Computed values

rVV10 predicts that MoInO4 (Cmmm) has a magnetic moment per atom of 0.17 Bohr magnetons per atom.

EAM (force field) gives the (100) face of intermetallic Au₈Ag₃ (C2/m) (4.4 Å thick film) a surface energy per unit area of 1.15 J m⁻².